Computed values

TiTaCo₈Cu₂ [R3m], uniaxial [0001] strain of -1% by DFT (PBEsol) => cell volume per atom 11.4 Å³/atom
ordered Ge₀.₅Sn₀.₅O₂ [Cmmm] by DFT (PBEsol) => cell volume per atom 10.8 Å³/atom
ordered Cd₀.₅Zn₀.₅S₀.₇₅Se₀.₂₅ [P3m1], (0001) plane strained biaxially by +1.5% by PET-OMAD-S (machine-learned potential) => cell volume per atom 23.2 Å³/atom
TaW [Cmmm] by EAM (force field) => cell volume per atom 16.8 Å³/atom